Calculated properties

We ran HSE06 on La2ZnN2 in No. 139 (at the lattice parameters of MgLa2N2) and found that its density of states N(E) averaged over approximately EF ± 0.2 eV is 0.223 states/eV per atom.
When Ta2TiVSi4 in Pmm2 is calculated with PBEsol, the density of states N(E) averaged over approximately EF ± 0.2 eV is 0.486 states/eV per atom, the G_VRH is 66.92 GPa, the Hill-averaged Young's modulus is 178.4 GPa, the Poisson's ratio (Voigt–Reuss–Hill average) is 0.333, the polycrystalline longitudinal elastic wave velocity vl is 5.746 km/s and the polycrystalline transverse sound velocity is 2.875 km/s.
We ran HSE06 on MnIrZrMg in No. 216 and found that its density of states N(E) averaged over approximately EF ± 0.2 eV is 0.238 states/eV per atom, its DOS spin polarization near EF is 99.83 %, its G_VRH is 60.53 GPa, its Hill-averaged Young's modulus is 157.6 GPa, its C11 is 174.5 GPa and its C12 is 111.1 GPa.
We ran r2SCAN+rVV10 on Co3Fe2Mn in No. 123 (biaxially strained by +2.4% in the (110) plane, cell otherwise fixed) and found that its density of states N(E) averaged over approximately EF ± 0.2 eV is 0.246 states/eV per atom, its DOS spin polarization near EF is 18.87 %, its maximum local spin moment is 3.443 Bohr magnetons, its ΔE vs. the undeformed cell is 19.65 meV atom⁻¹ and its average in-plane normal stress (+ tensile, − compressive) is 10.76 GPa.
We ran N12 on LaPtSb in P63mc and found that its density of states N(E) averaged over approximately EF ± 0.2 eV is 0.306 states/eV per atom.
When Sc2Se in No. 186 is calculated with r2SCAN+D3(BJ)-ATM, the density of states N(E) averaged over approximately EF ± 0.2 eV is 1.046 states/eV per atom.
When RhAuSn2 in P-3m1 (on the lattice of NiAuSn2) is calculated with HSE12, the density of states N(E) averaged over approximately EF ± 0.2 eV is 0.301 states/eV per atom and the Fermi velocity averaged over the Fermi surface is 12.14 10⁵ m/s.
We ran LDA on La2Cu2Sb2N in No. 139 and found that its density of states N(E) averaged over approximately EF ± 0.2 eV is 0.612 states/eV per atom.
We ran rSCAN on AlAuTi in No. 71 and found that its density of states N(E) averaged over approximately EF ± 0.2 eV is 0.828 states/eV per atom and its total energy with respect to the F-43m structure is -3.61 meV atom⁻¹.
We ran r2SCAN+SOC on Hf3TaO in Pm-3m (+1.5% uniaxial strain along [110]) and found that its density of states N(E) averaged over approximately EF ± 0.2 eV is 0.441 states/eV per atom, its ΔE vs. the undeformed cell is 2.810 meV atom⁻¹ and its uniaxial stress σ (positive in tension) is 3.422 GPa.
When Lu2SbTe in No. 160 (at the lattice parameters of Y2SbTe) is calculated with HSE06, the density of states N(E) averaged over approximately EF ± 0.2 eV is 0.509 states/eV per atom and the Fermi velocity averaged over the Fermi surface is 4.066 10⁵ m/s.
When ZnAuNiY in No. 160 ((0001) biaxial strain, ε = +2.25%) is calculated with r2SCAN+SOC, the density of states N(E) averaged over approximately EF ± 0.2 eV is 0.539 states/eV per atom, the Fermi velocity averaged over the Fermi surface is 5.372 10⁵ m/s, the ΔE vs. the undeformed cell is 9.017 meV atom⁻¹ and the average in-plane normal stress (+ tensile, − compressive) is 3.456 GPa.